Formula, Method, Remark, Result
"RhCl₃ + Si₂H₆ → Rh(SiH₃)₂Cl₃ (gas phase, oxidative addition)", ωB97X-D3(BJ), a ground state's spin is unsure, "entropy of the transition state of step 2 in the 2-step triplet path relative to the isolated reactants at 298 K and 1 bar -164.6 J/(mol K); zero-point contribution to the transition-state enthalpy relative to the separated reactants, triplet path, step 2 of 2 4.4 kJ/mol"
gas-phase ligand exchange CoCp2 + Al(CH3)3 → Co(CH3)Cp + Al(CH3)2Cp, ωB97X-D3(BJ), spin-contaminated, "transition-state entropy at 298 K and 1 bar (relative to the separated reactants, doublet path, step 1 of 2) -189.5 J/(mol K); zero-point contribution to the transition-state enthalpy (relative to the separated reactants, doublet path, step 1 of 2) 7.7 kJ/mol"